First-principles data

r2SCAN gives an O atom (bonded to 1 Ga and 2 Zn; 2.87 Å from the defect) at interstitial H (charge +1; as a hydroxyl; nearest metals Ga at 2.4 Å, Zn at 2.5 Å, Zn at 2.6 Å, Ga at 2.8 Å and Zn at 3.1 Å) in amorphous Ga-Zn oxide (Ga:Zn = 1:2) (remark: not checked against measurements; a learned potential made the glass; without the cell's charged background, about 0.2 eV higher per unit of positive charge; with the core hole its sign may differ) an initial-state O 1s core-level shift (CLS) from the mean O binding energy in the defect-free film of 0.04 eV and an initial-state ΔBE(O 1s) vs. the same atom without the defect of 0.09 eV.
rev-vdW-DF2 gives an ordered monolayer of the thiol C18H38S (R-SH → RS* + H*, R = octadecyl, H* on a surface anion) on bare anatase TiO2(101) (3.45 molecules per nm², 2 per cell) (remark: this kind of calculation missed its lab check; protons moved, so the layer isn't quite the equation's product) a z_max(molecules) − z_max(uncoated surface), excluding H atoms of 15.6 angstrom.
harmonic transition-state theory on RPBE//rev-vdW-DF2 gives AlH3(N(CH3)3)* → AlH3* + N(CH3)3* on the Al-terminated Al3Ti(110) surface a log10(k_f/s⁻¹) at 200 °C of 8.6, a log10(k_f/s⁻¹) at 300 °C of 9.4, a log10(k_f/s⁻¹) at 400 °C of 10.0, a log₁₀(k_−1/s⁻¹), reverse step, per site with θ = 1 for each reacting adsorbate, T = 300 °C of 7.9 and a log10 of the probability of reaction per surface impingement from the gas at 300 °C of -3.2.
ωB97M-V//ωB97X-D3(BJ) predicts that the gas-phase dissociative ionization e⁻ + W(O)Me2 → W(O)Me⁺ + CH3 + 2 e⁻ (remark: not checked against measurements; a ground state's spin is unsure) has a thermochemical threshold E_th(0 K) of 10.89 eV.
a collision-limit estimate on ωB97M-V//PBE0-D3(BJ) predicts that the gas-phase reaction WCl5 → WCl4 + Cl (remark: not checked against measurements; spin-orbit coupling is treated only roughly) has a log10(k∞,max/s⁻¹) at 200 °C of -11.3, a log10(k∞,max/s⁻¹) at 300 °C of -6.4 and a log10(k∞,max/s⁻¹) at 400 °C of -3.0.
LC-ωPBE-D3(BJ)/SMD//B3LYP-D4 gives the aqueous cleavage of the Ge-Si bond of Ge(SiH3)2F-SiH3 (a cluster model of SiGe) by F⁻ (3 further explicit waters, etchant at 1 mol/L, an alternative to the lowest path found, associative path) (remark: this method missed its lab check; rough, as a constrained structure stands in for a saddle; ωB97M-V's barriers for Ge and SiGe are far above those from measured etch rates) a ΔG‡ at 25 °C (maximum rise in G from the reactants or any prior minimum) of 165.8 kJ/mol.
ωB97M-V//ωB97X-D3(BJ) gives the gas-phase dissociative ionization e⁻ + BCl2(NHtBu) → BCl2 + NHtBu⁺ (rearranged) + 2 e⁻ (remark: not checked against measurements) a thermochemical threshold E_th(0 K) of 10.56 eV.
r2SCAN+rVV10 predicts that host In-O bond close to the interface of an amorphous HfO2 film on amorphous InGaZn4O7 (0.7 Å into the amorphous InGaZn4O7 from interface 2, total charge 0, reaction: among the atoms of In-O + H2O, a step that breaks Zn-O, O-Hf, Hf-O, Hf-O and O-H and forms In-O, Zn-O, Hf-O and O-H) (remark: one path at one site in one model; not checked against measurements) has a reaction energy of 0.01 eV.
rev-vdW-DF2 with HSE06 band edges predicts that interstitial Al in HfSiO4 in I41/amd (with the pure elements as reservoirs) (remark: a lower state may be missing; an unsure finite-size correction; not checked against measurements) has a defect formation energy with E_F halfway between the VBM and CBM of 1.62 eV and a stable charge state q at midgap E_F of 3 e.
ωB97M-V/SMD//B3LYP-D4 with no outer waters gives the aqueous species MoO2Cl2(OH)²⁻ (trigonal bipyramidal, doublet) a WBI_min(Mo–Cl) of 0.44, a maximum Mo–Cl Wiberg bond index of 0.47, a Mo–O(oxo) Wiberg bond order of 1.52 and a Wiberg bond order of the Mo–hydroxide bond of 0.61.
r2SCAN+rVV10 on rev-vdW-DF2 geometries gives one Mn atom on free-standing pristine monolayer 1H-NbS2 (remark: not checked against measurements; assumes that the spin changes freely; noisy, as this method makes the sheet falsely magnetic) a through-sheet diffusion barrier from where the atom lands of 3.98 eV.
transition-state theory on PBE0-D3(BJ) gives the gas-phase reaction Cu(Me-amd)2 + H2O → Cu(OH)(Me-amd) + HMe-amd (Me-amd: N,N'-dimethylacetamidinato) (remark: not checked against measurements; the saddle lies below the separated products; the reactants first form a complex; the barrier from the reactants' complex may be much higher) a common logarithm of the pseudo-unimolecular rate constant in s⁻¹ at 200 °C with the co-reactant at 100 Pa of 2.2, a common logarithm of the pseudo-unimolecular rate constant in s⁻¹ at 300 °C with the co-reactant at 100 Pa of 2.2 and a common logarithm of the pseudo-unimolecular rate constant in s⁻¹ at 400 °C with the co-reactant at 100 Pa of 2.3.